Simulation summary

r2SCAN gives YNbSi [P4/nmm] a largest local moment of 0.22 μB, a magnetisation μ0M of 0.13 T, a magnitude of the spin polarisation P at the Fermi energy of 31 % and an energy of the lowest non-ferromagnetic order relative to the ferromagnetic state of 8 meV per magnetic atom. r2SCAN+rVV10 predicts that Ca2Ba2P2O [I4/mmm] has a κL along the highest-κ direction at 300 K (r2SCAN, BTE) of 5.30 W/m-K. r2SCAN gives Li2CaGeO4 (lithium calcium germanate) [I-42m] a K0 of 93 GPa. r2SCAN gives the (0 1 0) Nb2SrO4 surface [Pbcm] an ionization potential of 2.43 eV. r2SCAN+U gives Mn16LiO32 [Pm] (remark: the magnetic order is undecided) a largest local moment of 3.23 μB, a magnetisation μ0M of 0.02 T and an energy of the lowest non-ferromagnetic order relative to the ferromagnetic state of -8 meV per magnetic atom. r2SCAN predicts that Cu3SbTe4 [I-42m] (remark: without scattering by electrons; metallic, and in good metals electrons carry most of the heat; the lattice part leaves out scattering by electrons, so may be too high) has a r2SCAN phonon thermal conductivity in the a direction at 300 K from Boltzmann transport theory of 6.33 W/m-K, a κph(300 K) parallel to b from the Peierls–Boltzmann equation at the r²SCAN level of 6.33 W/m-K, a lattice thermal conductivity along the c axis at 300 K (BTE, r2SCAN) of 5.13 W/m-K, an isotopically pure average lattice thermal conductivity at 300 K (r2SCAN, BTE) of 6.01 W/m-K and a κL along the highest-κ direction at 300 K (r2SCAN, BTE) of 6.33 W/m-K. Experimentally, Cu3SbTe4 (phase not stated) has a thermal conductivity of 5 W/(m K) (300 K). AMSET without the carriers' screening of phonons (r2SCAN's bands fitted to HSE06's, with spin-orbit coupling) predicts that GaZnAsS [R3m] has a fraction of electron scattering due to polar phonons in the pure crystal at 600 K of 96 %, an n-type power factor anisotropy at 600 K (AMSET, best-axis peak over worst-axis value at the same doping) of 1.2, an AMSET-calculated best-axis power factor (PF) at 600 K, maximized over electron concentration of 6.6 μW/(cm K²), an AMSET n-type conductivity at 600 K for n = 10¹⁹ cm⁻³ of 236 S/cm and a μe (n = 10¹⁹ cm⁻³, 600 K, AMSET) of 147 cm²/Vs. r2SCAN gives SnNi3 [Pmmn] a K0 of 187 GPa. r2SCAN gives the (2 1 3) facet of K3Ta(O2)4 (potassium tetraperoxotantalate) [I-42m] (remark: may be polar) a specific surface energy of 0.45 J/m². r2SCAN gives ordered Sc2Se0.5S2.5 [Cm] a mass density of 3.20 g/cc, an E_hull (compound itself excluded from the hull) of 4 meV/atom and an atomization energy per atom of 5.48 eV/atom. r2SCAN gives MnGe2Se4 [Pnma] a shear modulus G of 14 GPa and a Young modulus of 37 GPa. r2SCAN gives Sn2Ag3Ge3P6 [I-43m] a K0 of 70 GPa. HSE06 predicts that TaLi7O6 [R3] has an ε∞ of 3.12, a frequency of the softest optical mode at the Brillouin-zone center of 185 cm^-1 and a highest Γ-point phonon frequency including LO–TO splitting of 804 cm^-1. r2SCAN+rVV10 gives Zr3Ba4O10 [I4/mmm] a mass density of 6.16 g/cc, an E_hull (compound itself excluded from the hull) of 0 meV/atom and an atomization energy per atom of 6.83 eV/atom. r2SCAN predicts that LaZrPd6 [P4/mmm] has a formation energy from the elements of -0.83 eV/atom. r2SCAN predicts that Mo3TiN4 [Pm-3m] has a formation energy from the elements of -0.56 eV/atom. r2SCAN gives ZnSrGe [P-6m2] a K0 of 51 GPa. r2SCAN predicts that rock-salt yttrium monosulfide [Fm-3m] has a formation energy from the elements of -2.26 eV/atom. HSE06 predicts that YSbP2O8 [I-4m2] has a formation energy from the elements of -2.49 eV/atom. r2SCAN predicts that Ba2InTaO6 (barium indium tantalate) [Fm-3m] (temperature: 300) has a κL along the highest-κ direction at 300 K (r2SCAN, BTE) of 6.59 W/m-K, an isotopically pure average lattice thermal conductivity at 300 K (r2SCAN, BTE) of 6.62 W/m-K, a four-phonon (4ph) share of scattering among the phonons responsible for heat transport at 300 K from the Peierls–Boltzmann equation in r2SCAN of 14.4 %, a phonon mean free path at 50% cumulative lattice thermal conductivity at 300 K (BTE, r2SCAN) of 13.4 nm, a r2SCAN phonon thermal conductivity in the a direction at 300 K from Boltzmann transport theory of 6.59 W/m-K and a κph(300 K) parallel to b from the Peierls–Boltzmann equation at the r²SCAN level of 6.59 W/m-K. r2SCAN predicts that the (111) surface of V6AlGe [P4/mmm] has an E_vac − EF of 4.02 eV. r2SCAN predicts that Sn3Ca2O8 [C2/m] has a mean sound velocity (Debye average) of 3.47 km/s, a fastest elastic wave speed in any crystal direction of 6.77 km/s, a lowest elastic wave velocity along any direction of 2.42 km/s, a longitudinal acoustic impedance of the polycrystalline aggregate of 31.5 MRayl and a Cahill minimum thermal conductivity κ_min at 300 K of 1.02 W/m-K. r2SCAN+rVV10 gives Ta2O3(TeO3)2 [P21/c] a mass density of 6.69 g/cc, an E_hull (compound itself excluded from the hull) of 2 meV/atom and an atomization energy per atom of 5.85 eV/atom. r2SCAN gives the (001) surface of La3IrSn [Pnma] an E_vac − EF of 2.42 eV.